First-principles data

Measurements on Sm2SiO4Te (orthorhombic) find a density of 7.096 g/cm³ (single crystal, 115 K, calculated from X-ray cell). At the r2SCAN level, monoclinic Sm2SiO4Te (remark: 4f levels left out) shows a formation energy relative to the convex hull of 7 meV per atom, a crystallographic density Dx of 6.45 g/cm³ and a DFT+SOC formation energy of -3.162 eV/atom.
At the r²SCAN+rVV10 level, Cs2ReO2S2 in C2/c shows an energy offset ΔE to the next same-spin valence band of 0.00 eV.
According to r²SCAN+U, AgCo(SeO4)2 in C2/m (remark: elastically unstable) has a C44 of -42.4 GPa, a C55 of 42.7 GPa, a C66 of 12.1 GPa, a C15 of 18.0 GPa, a C25 of 4.8 GPa and a C35 of 5.7 GPa.
As measured, ZnO (phase not stated) has a band gap of 3.37 eV (bulk literature value). According to HSE06, zinc oxide (ZnO) in I4cm has a calculated band-gap energy of 2.66 eV.